DFT results

Ti4Mo [P21/m], (001) surface, 8.0 Å film | EAM (force field) (remark: doubtful) | surface energy: 1.48 J/m²
SrSc2O4 [Cmcm], Lu substituting for Sc, 1 in 12 | HSE06 | substitution energy: 0.33 eV
SnVHfS6 [#8] | r2SCAN+D3(BJ) | energy of formation: -1.12 eV per atom
(10-11) CuNi surface [#166], t_film = 8.5 Å | r2SCAN+rVV10 | work function: 4.68 eV
Pb4CdTe2S3 [Immm] | SCAN (remark: doubtful: it includes the strain energy of another functional's geometry) | energy of mixing from Pb4CdTe5 and Pb4CdS5 in the Immm structure: 39.99 meV/atom
GaBNP, Zn(Ga) center in a sheet, 1 out of 8 | PBEsol (remark: doubtful) | work function: 5.57 eV
ZnWNb14 [#123], Va(Nb)^{×} center (site 2 of 5), 32 atoms per supercell, pure elements as reference | r²SCAN | defect formation energy: 2.53 eV
Ga5AlAs5Sb [Cm] | DD-r2SCANH | computed widest gap near the Fermi level: 1.330 eV | computed gap between filled and empty levels: 1.330 eV
CuGa2Te4 [I-42m], neutral H interstitial, 35-atom cell | HSE06 | density of states within about 0.4 eV of the Fermi level: 0.329 states/eV per atom
In2Ag6Au [#12] | PBEsol | density of states within about 0.4 eV of the Fermi level: 0.277 states/eV per atom | shear modulus (Hill average): 27.21 GPa | Young's modulus (Hill average): 75.43 GPa | Poisson's ratio (Hill average): 0.386 | longitudinal speed of sound in a polycrystal: 3.616 km/s | transverse speed of sound in a polycrystal: 1.556 km/s
CaKBr3 [#148] | TM (remark: doubtful: it includes the strain energy of another functional's geometry) | energy of formation: -2.13 eV per atom
Nb5TaAsP5 [#1] | MS0 | computed gap between filled and empty levels: 0.000 eV